DFT results

The (100) surface of Ti2GeSi3 (C2) (8.4 Å film) was studied in DFT (PBEsol), where its electron work function equals 4.27 eV.